## ZnKP, thin (11$\bar{2}$0)-oriented layer, roughly 10 angstroms thick, using the ordered phase's crystallographic axes
DFT-PBEsol results
electron affinity (EA): 2.59 eV

## chalcopyrite-type CuPN$_2$, substitutional Mo impurity at the P site (MoP), dopant: Mo, 25%
DFT-PBEsol results
remark: doubtful: differences from other cells or methods may come from unequal k-meshes, smearings or other settings
highest spin magnetic moment among all atomic sites: 0.450 μ_B

## MgZrSe2 in P63/mmc, (10-10) surface, 9.6 Å film
hybrid DFT (HSE06) results
computed energy band gap: 0.00 eV

## Al$_3$Co$_4$Ti$_2$ in No. 164, substitutional Si impurity at the Al site (SiAl) (14-fold site), 1/12 substitution
DFT-PBEsol results
lattice constant a: 4.073 Å
c lattice constant: 7.687 Å
⟨d⟩ from the doped site to its 14 NNs: 2.717 Å
relative change in volume per atom: -0.380 %

## Sn$_3$Pd$_4$Sr$_2$As in No. 115, substitutional Ni impurity at the Pd site (NiPd) (site 3 of 3), 1/16 substitution
BEEF-vdW results
remark: doubtful: it includes the strain energy of another functional's geometry
ΔE$_{sub}$: 0.50 eV

## Ru$_2$GeSi in No. 225
PBEsol+DMFT results
largest long-lived d-shell local moment in the paramagnetic state: 0.000 μ_B
largest instantaneous d-shell moment m$_{inst}$: 1.419 μ_B
effective mass enhancement: 1.074

## MgAg5Ga6 in C2/m, neutral Ga vacancy (site 2 of 2), 36-atom cell
DFT (LDA) results
DOS near E$_F$ (about ±0.4 eV): 0.323 states/eV per atom

## Sn$_2$SSe in No. 26, ultrathin sheet, 1L nanosheet
rev-vdW-DF2 results
electron affinity (EA): 3.43 eV

## CuZn3InS5 in P1, Ag substituting for Zn (site 6 of 6), 1 in 12
hybrid DFT (HSE06) results
remark: doubtful: the run may have ended in a false, metastable or unconverged electronic or spin state
computed widest band gap in the vicinity of the Fermi level: 2.090 eV
computed ε(lowest unoccupied) − ε(highest occupied): 0.000 eV

## SbSeCl in P3m1, sheet, 1 layer
r2SCAN+D3(BJ) results
remark: doubtful
electron affinity (EA): 4.39 eV

## USeO$_5$ in No. 11, ultrathin sheet, 1L nanosheet
r2SCAN+D3(BJ)-ATM results
hole effective mass (harmonic mean over directions): 2.467 m_e

## Sc2ZrNiAu2Al3, (010) film, about 12 Å thick ({10-10} on the underlying hexagonal axes)
hybrid DFT (HSE06) results
computed energy band gap: 0.00 eV

## TlNa$_2$As in No. 11, substitutional Li impurity at the Na site (LiNa) (next to 4 As, 5 Na and 3 Tl), 1/24 substitution
AM05 results
computed ε(lowest unoccupied) − ε(highest occupied): 0.186 eV

## Ni$_2$PdCo$_3$(101) surface in No. 123, 4.9 Å thin film
DFT (r2SCAN) results
remark: doubtful: it includes the strain energy of another functional's geometry
γ$_{surf}$: 2.20 J m-2

## ScSbSe(110) surface in No. 129, 13.4 Å thin film
SCAN+rVV10 results
computed energy band gap: 0.00 eV

## MgGeO3 in Cm
DFT-PBEsol results
average distance from Ge to its 4 nearest neighbors: 1.847 Å

## BiSBr in No. 11, neutral Li interstitial (Li$_\text{i}$), 24-atom supercell, referenced to the pure elements
PBEsol+D3(BJ) results
remark: doubtful: it includes the strain energy of another functional's geometry
ΔE$_f$: -1.43 eV

## PdCoTiZr(110) surface in No. 99, 6.3 Å thin film
hybrid DFT (HSE06) results
work function Φ: 3.75 eV

## IrAlO4 in Cmmm
DFT-PBEsol results
Debye temperature derived from elastic moduli: 599.5 K

## Sn$_2$CoFeLa$_2$N$_2$ in No. 115
DFT (r2SCAN) results
remark: doubtful: it includes the strain energy of another functional's geometry
E$_{mix}$ (ref. LaCoSnN and LaFeSnN, both P4/nmm): -2.948 meV per atom

## Cd5S2Te3 in Imm2, (100) surface, 4.4 Å film
HISS results
valence band maximum below the vacuum level: 6.44 eV

## KTlLiRhF6 in F-43m
vdW-DF-C09 results
effective mass of electrons: 2.04 m_e

## Al$_6$Cu$_2$RuW in No. 38, neutral W on the Cu site (WCu) (14-fold site), 30-atom supercell, referenced to the pure elements
optB86b-vdW results
remark: doubtful: it includes the strain energy of another functional's geometry
ΔE$_f$: 0.35 eV

## Ge$_2$Sn$_2$Se$_3$Te in No. 38
hybrid DFT (HSE06) results
computed energy band gap: 0.51 eV